First-principles data

At the TM level, the AlMnNiRh(110) surface (space group #216) (8.3-Å-thick slab) (remark: doubtful: it includes the strain energy of another functional's geometry) shows a surface energy per unit area of 2.30 J/m^2.
According to r²SCAN+SOC, the CGeSiSn(100) surface (space group #25) (16.2-Å-thick slab) (remark: doubtful: it includes the strain energy of another functional's geometry) has a surface energy per unit area of 0.62 J/m^2.